First-principles data

Formula & Space group & Functional & Remark & Result \\
\hline
Hf2CrN3 (hafnium chromium nitride) & No. 71 & OFR2 & - & DOS within ~0.2 eV of EF 0.269 states/eV per atom; spin polarization ratio near the Fermi energy -22.12 %; maximum local spin moment 2.662 μ_B \\
RuRh2Al3 intermetallic & No. 123 & HSE06 & - & mean atomic volume 13.1 Å³ per atom \\
Ag2HgHfSTe3 & Cm & LDA & doubtful: it includes the strain energy of another functional's geometry & formation energy from the elements -0.27 eV per atom \\
MoNi2 & P6/mmm & r²SCAN & - & elastic constant C13 131.6 GPa; elastic constant C33 520.4 GPa; elastic constant C44 63.85 GPa; Poisson's ratio from the Hill-averaged bulk and shear moduli 0.329; polycrystalline longitudinal sound velocity 6.280 km s⁻¹; polycrystalline transverse sound velocity 3.172 km s⁻¹ \\